First-principles data

[r2SCAN with HSE06 band edges] FSTb [P4/nmm], interstitial Tb (Tb_i), in the growth environment that most promotes this defect (remark: further charges may be stable): formation energy for EF in the middle of the band gap = 3.31 eV